DFT results

BEEF-vdW gives YAgO2 (P63/mmc) a volume per atom of 17.1 Å3/atom.